Simulation summary

crystal; symmetry; system; method; result; experiment
CoCu; P-6m2; -; PBE; magnetic moment 0.8 Bohr magnetons per atom; -
Ge3Si; C2/m; +3% uniaxial deformation along [001]; GFN1-xTB (tight binding); wavenumber of the lowest-lying optical phonon at the Brillouin zone centre (negative if imaginary) 54.70 cm⁻¹; -
Mg2AlGa3O8; R-3m; -; SevenNet-l3i5 (machine-learned potential); wavenumber of the lowest-lying optical phonon at the Brillouin zone centre (negative if imaginary) 120.7 cm⁻¹; -
SiC (silicon carbide); Cm; -; PET-OMat-S (machine-learned potential); ΔEf 0.3 eV/atom; SiC (3C, F-43m): formation enthalpy = -62.7 kJ/mol (298 K)